Crystal & Functional & Adsorption zero-point energy difference, adsorbed minus free state [eV] & net Bader charge of the adsorbate [e] & Change in work function due to adsorption of one adsorbate per 1.02 nm² [eV] & Highest harmonic vibrational frequency of the adsorbate [1/cm] \\
\hline
HCHO adsorbed on Ru(0001) & rev-vdW-DF2 & 0.07 & -0.59 & -0.17 & 2971 \\